Calculated properties

At the DFT (r2SCAN) level, CoLaTeO6 in P6322, hexagonal (temperature: 300) shows a lattice thermal conductivity in its best direction at 300 K by the Boltzmann equation in r2SCAN of 13.15 W/(m K), a mean lattice thermal conductivity with one isotope of each element at 300 K by the Boltzmann equation in r2SCAN of 12.32 W/(m K), a share of the heat-carrying phonons' scattering that is by four-phonon collisions at 300 K by the Boltzmann equation in r2SCAN of 3.0 %, a free path beyond which half of the heat is carried at 300 K by the Boltzmann equation in r2SCAN of 55.3 nm, a lattice thermal conductivity along a at 300 K by the Boltzmann equation in r2SCAN of 13.15 W/(m K) and a lattice thermal conductivity along b at 300 K by the Boltzmann equation in r2SCAN of 13.15 W/(m K).